First-principles data

Calculations on random substitution of aluminum by gallium in intermetallic RuAl (space group Pm3̄m) (6.1 defects per 100 lattice sites, i.e. 12% of the Al sublattice) with GGA-PBEsol yield a ρ_calc of 8.38 g/cm³ and a volume dilatation referred to a perfect lattice of as many sites (uncertain by no less than 0.5 percentage points) of 0.1 %.